[mBEEF] HfPdNi intermetallic (I4mm, tetragonal) (remark: doubtful: it includes the strain energy of another functional's geometry): ΔE_f = -0.64 eV atom⁻¹
[HSE06] CaLaPTe (R3m, rhombohedral): ΔE_f = -1.76 eV atom⁻¹
[r2SCAN] RbMgAgTe2 (I-4m2): ΔE_f = -0.92 eV atom⁻¹
[mBEEF] palladium(II) selenite (P2_1/m, monoclinic) (remark: doubtful: it includes the strain energy of another functional's geometry): ΔE_f = -0.82 eV atom⁻¹